When a neutral nitrogen-site vacancy (next to 3 Ge and 1 Mg) in MgGeN₂ (magnesium germanium nitride) in No. 156 (+2% biaxial epitaxial strain on (0001) (ordered-phase indexing), 36-atom simulation cell, elemental phases as reference) is calculated with PBE (remark: doubtful: it includes the strain energy of another functional's geometry), the defect formation energy is 2.33 eV.
We ran PBEsol on a neutral nickel-site vacancy in RuPd₂NiGe₂ in No. 115 (24-atom supercell, elemental reference states) and found that its defect formation energy is 0.12 eV.
When a neutral native aluminum interstitial in wurtzite aluminium nitride (+1% biaxial (0001) strain, 36-atom supercell, Al-rich conditions) is calculated with AM05 (remark: doubtful: it includes the strain energy of another functional's geometry), the defect formation energy is 9.71 eV.
We ran r2SCAN on a neutral N vacancy in HfTaCN in R3m (28-atom cell, from the pure elements) (remark: doubtful: it includes the strain energy of another functional's geometry) and found that its defect formation energy is 2.72 eV.
When a neutral titanium-site vacancy in TaTiSi₂ in No. 65 (32-atom supercell, elemental reference states) is calculated with SevenNet-l3i5 (machine-learned potential) (remark: doubtful: it relaxed to a cell whose proportions differ from the given one's by over 8%), the defect formation energy is 2.00 eV.
When a neutral Li vacancy in rock-salt LiBr in Fm-3m (54-atom cell, Br-rich) is calculated with PBEsol (remark: doubtful: it includes the strain energy of another functional's geometry), the defect formation energy is 0.77 eV.
When a neutral nitrogen-site vacancy (next to 4 Ge) in Ge₅SiN₈ in No. 216 (28-atom supercell, elemental reference states) is calculated with r2SCAN (remark: doubtful: it includes the strain energy of another functional's geometry), the defect formation energy is 2.80 eV.
When neutral antisite arsenic on the gallium sublattice (next to 4 As) in In₂Ga₂As₃Sb in No. 6 (32-atom supercell, elemental reference states) is calculated with WC (remark: doubtful: it includes the strain energy of another functional's geometry), the defect formation energy is 1.70 eV.
We ran PBEsol on a neutral carbon-site vacancy in cubic columbium carbide (32-atom supercell, Nb-rich conditions) and found that its defect formation energy is -1.05 eV.
We ran MACE-MPA-0 (machine-learned potential) on a neutral phosphorus-site vacancy in Pd₃P₂S₈ (palladium thiophosphate) in No. 164 (26-atom supercell, elemental reference states) (remark: doubtful: it includes the strain energy of another functional's geometry) and found that its defect formation energy is 1.36 eV.
We ran PET-OMat-S (machine-learned potential) on neutral antisite aluminum on the gallium sublattice in In₂GaAlN₄ in No. 82 (32-atom supercell, elemental reference states) and found that its defect formation energy is -1.86 eV.
We ran PBE on neutral antisite germanium on the silicon sublattice in GeSiO₄ in No. 82 (30-atom supercell, elemental reference states) and found that its defect formation energy is 3.52 eV.